Computed values

Formula	Symmetry	Functional	Volume per atom [Å^3/atom]
tetragonal CdK2GeS4	I-4, no. 82	LDA	25.0